First-principles data

non-crystalline InGaZnO$_{4}$ formed by cooling at 270 kelvin per picosecond, O atom (bonded to 1 Ga and 2 Zn; 2.73 Å from the defect) at interstitial H (charge +1; as a hydroxyl; nearest metals Ga at 2.5 Å, Zn at 2.5 Å, Ga at 2.7 Å, Ga at 3.4 Å and In at 3.4 Å) | HSE06 on r2SCAN geometries (remark: such values missed their lab check; a learned potential made the glass) | ¹⁷O QCC (C_Q): 3.70 MHz